Simulation summary

Calculations on Ga12Te9Se2S (P31m) with GGA-PBE (remark: doubtful: it includes the strain energy of another functional's geometry) yield a mixing energy relative to Ga4Te3Se and Ga4Te3S in the P3m1 structure of -1.055 meV atom⁻¹.